Relaxed structures from a DFT study of an adlayer of CH3O on Si/Ti-terminated Ti5Si3(0001)

They can include metastable forms and reference structures, such as a clean host or a free molecule. Learned potentials proposed many of the starting structures, and made any amorphous part.

A slab (C14H42O14Si36Ti54, net moment 0.9 μB), relaxed in rev-vdW-DF2 with the first 48 atoms held:
160
Lattice="12.894 0 0 -6.447 11.1665 0 0 0 25" pbc="T T F"
Si 6.447 0.807 6
Si 2.525 1.458 6
Si 10.369 1.458 6
Ti 0 1.858 6
Ti 4.838 2.793 6
Ti 8.056 2.793 6
Si 0 4.529 6
Si 3.922 5.18 6
Si 8.972 5.18 6
Ti 6.447 5.58 6
Ti -1.609 6.515 6
Ti 1.609 6.515 6
Si 6.447 8.251 6
Si -2.525 8.902 6
Si 2.525 8.902 6
Ti 0 9.303 6
Ti -4.838 10.237 6
Ti 4.838 10.237 6
Ti 4.298 0 7.276
Ti 8.596 0 7.276
Ti -2.149 3.722 7.276
Ti 2.149 3.722 7.276
Ti -4.298 7.444 7.276
Ti 4.298 7.444 7.276
Ti 1.609 0.929 8.552
Ti 11.285 0.929 8.552
Ti 6.447 1.864 8.552
Si 3.922 2.264 8.552
Si 8.972 2.264 8.552
Si 0 2.915 8.552
Ti 4.838 4.651 8.552
Ti 8.056 4.651 8.552
Ti 0 5.586 8.552
Si -2.525 5.987 8.552
Si 2.525 5.987 8.552
Si 6.447 6.637 8.552
Ti -1.609 8.373 8.552
Ti 1.609 8.373 8.552
Ti 6.447 9.308 8.552
Si -3.922 9.709 8.552
Si 3.922 9.709 8.552
Si 0 10.36 8.552
Ti 4.298 0 9.829
Ti 8.596 0 9.829
Ti -2.149 3.722 9.829
Ti 2.149 3.722 9.829
Ti -4.298 7.444 9.829
Ti 4.298 7.444 9.829
Ti 4.891 2.828 11.039
Ti 7.996 2.801 10.984
Si 8.959 5.194 11.012
Ti 6.415 5.519 10.986
Ti 1.567 6.52 11.03
Ti -0.03 9.251 11.01
Ti -4.899 10.268 10.972
Si 2.536 1.483 11.124
Ti -0.033 1.821 11.14
Ti -1.603 6.537 11.054
Si 2.516 8.887 11.085
Si 6.44 0.757 11.157
Si 10.309 1.519 11.199
Si -0.022 4.514 11.157
Si 3.857 5.209 11.224
Si 6.468 8.177 11.244
Ti 4.844 10.261 11.193
Si -2.598 8.916 11.259
Ti 2.158 11.094 12.392
Ti 4.288 0.068 12.452
Ti 2.113 3.677 12.502
Ti -2.25 3.984 12.494
Ti 4.25 7.518 12.494
Ti -4.101 7.213 12.652
Ti 7.785 4.452 13.301
Si -3.976 9.705 13.271
Si 9.045 2.201 13.359
Si 2.532 5.965 13.427
Si 6.433 6.599 13.367
Si 0.035 10.388 13.398
Si 3.985 2.334 13.451
Ti 11.376 0.83 13.618
Si -0.134 3.017 13.583
Ti 1.669 0.909 13.736
Si 3.759 9.673 13.71
Ti 0.006 5.572 13.792
Ti 1.449 8.291 13.8
Ti 6.447 9.208 13.817
Ti 6.462 1.799 13.929
Ti 4.799 4.69 14.065
Ti -1.701 8.768 14.129
Si -2.782 5.388 14.419
O 6.577 3.739 14.73
O -3.057 7.141 14.659
O -6.374 11.09 14.69
O -0.302 7.398 14.784
O -0.814 2.225 15.037
O 3.998 10.729 15.128
O 2.285 1.213 15.421
O 0.331 4.912 15.501
O 2.045 8.391 15.539
O 6.296 8.572 15.523
H -4.268 8.498 15.631
O 6.515 1.225 15.664
H 9.051 0.975 15.75
H 8.117 6.792 15.764
C -3.921 7.473 15.778
O -1.977 9.512 15.779
H 10.287 2.741 15.931
H 2.238 4.264 15.877
O 4.445 4.961 15.854
O 9.662 4.91 15.96
C 6.966 3.858 16.109
H 3.733 7.359 16.073
H 2.164 10.445 16.065
C -6.309 11.097 16.14
C 2.993 11.16 16.052
H 4.149 0.967 16.219
C -1.539 2.668 16.175
C -0.279 7.39 16.238
H 3.509 2.622 16.273
H 7.923 3.341 16.253
C 1.238 4.258 16.336
C 3.235 1.558 16.372
H 7.075 4.923 16.358
H 0.301 0.952 16.486
H 0.947 3.207 16.509
H -1.171 3.649 16.485
C 2.939 7.981 16.518
H -5.456 10.484 16.454
H 5.655 10.683 16.537
H 0.512 6.728 16.589
H -1.246 7.014 16.597
H -0.109 8.408 16.6
H 6.195 3.402 16.735
H -3.354 7.382 16.708
H 6.052 6.949 16.752
C 6.226 8.039 16.795
C 6.662 0.842 16.986
H 11.499 1.935 16.985
H 3.398 8.851 17.021
H 9.906 0.068 17.05
C -2.376 9.7 17.097
H 0.275 10.908 17.075
C 4.317 4.969 17.239
H -3.454 9.94 17.154
H 1.283 4.771 17.32
C 9.834 5.014 17.349
H 2.411 7.393 17.297
H 7.578 1.274 17.433
H 2.838 1.379 17.393
H 7.163 8.223 17.36
H 5.406 8.496 17.376
H 5.807 1.191 17.597
H 4.159 3.948 17.636
H -2.084 5.453 17.622
H 3.458 5.583 17.556
H -1.825 10.528 17.565
H 5.221 5.377 17.729
H -2.191 8.795 17.709
H 9.776 4.007 17.799
H 9.033 5.628 17.799
